First-principles data

InGaZnO₄ in the amorphous phase, Zn atom (with a share of the trapped electrons; neighbours O at 1.91, 2.04 and 2.12 Å; nearest metal In at 2.48 Å; 2.24 Å from the defect) at interstitial H (charge -1; as a hydroxyl; nearest metals Zn at 2.2 Å, Zn at 2.4 Å, In at 2.8 Å, Ga at 2.9 Å and Zn at 3.1 Å) by r²SCAN ΔSCF (remark: not checked against measurements; a learned potential made the glass; metals trap two of the electrons, and in HSE06 such forms are almost never as stable as charge +1; includes a lasting rearrangement of the glass; without the cell's charged background, about 0.2 eV higher per unit of positive charge) -> XPS chemical shift ΔEb of the Zn 2p level relative to its mean in the defect-free film 0.00 eV
amorphous oxide with a metal composition of In:Ga:Zn = 2:1:1, Zn atom (neighbours O at 1.91, 1.93 and 1.99 Å; H at 1.66 Å; nearest metal Zn at 2.74 Å; 1.66 Å from the defect) at an O vacancy holding one H (charge -1; as H on metal; the missing O was bonded to 2 In and 2 Zn; nearest metals Zn at 1.5 Å, Zn at 2.1 Å, In at 2.5 Å, In at 2.5 Å and In at 2.9 Å) by HSE06 ΔSCF on r²SCAN geometries (remark: not checked against measurements; a learned potential made the glass; it may ionize in a larger cell; metals trap two of the electrons, and in HSE06 such forms are almost never as stable as charge +1; includes a lasting rearrangement of the glass; without the cell's charged background, about 0.2 eV higher per unit of positive charge) -> XPS chemical shift ΔEb of the Zn 2p level relative to its mean in the defect-free film -0.13 eV
amorphous oxide with a metal composition of In:Ga:Zn = 1:1:2, Zn atom (with a share of the trapped electrons; neighbours O at 1.97, 2.01 and 2.11 Å; nearest metal Ga at 2.57 Å; 3.63 Å from the defect) at interstitial H (charge -1; as a hydroxyl; nearest metals Zn at 2.4 Å, Zn at 2.5 Å, In at 2.7 Å, Zn at 2.8 Å and Zn at 3.3 Å) by HSE06 ΔSCF on r²SCAN geometries (remark: not checked against measurements; a learned potential made the glass; metals trap two of the electrons, and in HSE06 such forms are almost never as stable as charge +1; includes a lasting rearrangement of the glass; without the cell's charged background, about 0.2 eV higher per unit of positive charge) -> XPS chemical shift ΔEb of the Zn 2p level relative to its mean in the defect-free film 0.08 eV
non-crystalline In-Zn oxide of metal composition In:Zn = 1:5, metal atom (of those within 4 Å) whose 1s level changes most at an O vacancy (charge +2) by r²SCAN ΔSCF (remark: not checked against measurements; a learned potential made the glass; without the cell's charged background, about 0.2 eV higher per unit of positive charge; some sites include a lasting rearrangement of the glass) -> mean shift in Zn 2p core-electron binding energy (ΔCEBE) across 7 sites where the atom is zinc, measured from that element's average in the defect-free film 0.52 eV, ΔEB(Zn 2p) relative to the Zn average in the defect-free film (minimum of 7 Zn sites) -0.07 eV, Zn 2p core-level shift (CLS) from the mean Zn 2p BE of the defect-free film, maximum across the 7 sites that are Zn 0.89 eV
wurtzite ZnO, F-on-O substitution (F_O), charge +1, atom: Zn with 3 O at 1.92 to 1.93 Å and 1 F at 2.17 Å, 2.2 Å from the defect by HSE06 ΔSCF on r²SCAN geometries (remark: such values missed their lab check, which had only other elements) -> Zn 2p binding energy shift with respect to the pristine bulk 1.03 eV
non-crystalline In-Zn oxide of metal composition In:Zn = 1:2, Zn atom (neighbours O at 1.94, 1.95 and 1.96 Å; H at 1.78 Å; nearest metal Zn at 3.12 Å; 1.78 Å from the defect) at an O vacancy holding two H (charge 0; as two H on metals; the missing O was bonded to 4 In; nearest metals In at 2.3 Å, In at 2.6 Å, In at 2.6 Å, In at 2.8 Å and Zn at 3.0 Å) by LAK ΔSCF on r²SCAN geometries (remark: not checked against measurements; a learned potential made the glass) -> XPS chemical shift ΔEb of the Zn 2p level relative to its mean in the defect-free film 0.05 eV
non-crystalline In-Zn oxide of metal composition In:Zn = 1:3, Zn atom (neighbours O at 1.85, 1.90 and 1.91 Å; nearest metal Zn at 3.04 Å; 2.46 Å from the defect) at an O vacancy (charge +2; the missing O was bonded to 2 In and 2 Zn; nearest metals In at 2.2 Å, Zn at 2.5 Å, Zn at 2.5 Å, In at 2.7 Å and In at 3.2 Å) by r²SCAN ΔSCF (remark: not checked against measurements; a learned potential made the glass; without the cell's charged background, about 0.2 eV higher per unit of positive charge) -> XPS chemical shift ΔEb of the Zn 2p level relative to its mean in the defect-free film 0.59 eV
non-crystalline Ga-Zn oxide of metal composition Ga:Zn = 1:5, Zn atom (neighbours O at 1.93, 1.99, 2.02 and 2.05 Å; nearest metal Zn at 2.96 Å; 2.33 Å from the defect) at interstitial H (charge +1; as a hydroxyl; nearest metals Zn at 2.3 Å, Zn at 2.4 Å, Zn at 2.5 Å, Zn at 2.7 Å and Zn at 2.7 Å) by HSE06 ΔSCF on r²SCAN geometries (remark: not checked against measurements; a learned potential made the glass; includes a lasting rearrangement of the glass; without the cell's charged background, about 0.2 eV higher per unit of positive charge) -> XPS chemical shift ΔEb of the Zn 2p level relative to its mean in the defect-free film 0.31 eV
amorphous oxide with a metal composition of In:Ga:Zn = 1:1:4, Zn atom (neighbours O at 1.91, 2.05, 2.05 and 2.07 Å; nearest metal Ga at 2.68 Å; 2.16 Å from the defect) at an O vacancy (charge +2; the missing O was bonded to 4 Zn; nearest metals Zn at 2.0 Å, Zn at 2.1 Å, Zn at 2.2 Å, Zn at 2.8 Å and Zn at 3.3 Å) by HSE06 ΔSCF on r²SCAN geometries (remark: not checked against measurements; a learned potential made the glass; without the cell's charged background, about 0.2 eV higher per unit of positive charge) -> XPS chemical shift ΔEb of the Zn 2p level relative to its mean in the defect-free film 0.47 eV
amorphous oxide with a metal composition of In:Ga:Zn = 5:1:6, Zn atom (neighbours O at 1.95, 2.03, 2.03 and 2.06 Å; nearest metal In at 2.97 Å; 3.75 Å from the defect) at an O vacancy (charge +2; the missing O was bonded to 4 In; nearest metals In at 1.8 Å, In at 2.2 Å, In at 2.2 Å, In at 2.8 Å and In at 3.6 Å) by r²SCAN ΔSCF (remark: not checked against measurements; a learned potential made the glass; includes a lasting rearrangement of the glass; without the cell's charged background, about 0.2 eV higher per unit of positive charge) -> XPS chemical shift ΔEb of the Zn 2p level relative to its mean in the defect-free film 0.57 eV
amorphous HfO₂ on an amorphous InGa₃Zn₂O₈ substrate, Zn atom (bonded to 4 O at 1.90 to 2.02 Å; 6.2 Å into the amorphous InGa3Zn2O8 from the interface) in a stack by PBEsol ΔSCF on HSE06 geometries (remark: atoms' shifts narrowly missed their lab check; one small model of the interface) -> Zn 2p core-level shift with respect to the mean binding energy in the a-InGa₃Zn₂O₈ interior -0.39 eV, initial-state ΔBE(Zn 2p) vs. mean line in the a-InGa₃Zn₂O₈ interior -0.35 eV, final-state contribution to the Zn 2p core-level shift relative to the mean line inside the amorphous InGa₃Zn₂O₈ -0.04 eV
amorphous In-Ga-Zn oxide (In:Ga:Zn = 1:3:2), Zn atom (neighbours O at 1.96, 1.98 and 2.06 Å; H at 1.67 Å; nearest metal In at 2.92 Å; 1.67 Å from the defect) at interstitial H (charge -1; as H on metal; nearest metals Zn at 1.7 Å, In at 1.8 Å, Ga at 2.8 Å, In at 3.2 Å and Zn at 3.2 Å) by LAK ΔSCF on r²SCAN geometries (remark: not checked against measurements; a learned potential made the glass; the structure isn't a minimum in HSE06; usually not the lowest form at this charge; without the cell's charged background, about 0.2 eV higher per unit of positive charge) -> XPS chemical shift ΔEb of the Zn 2p level relative to its mean in the defect-free film 0.17 eV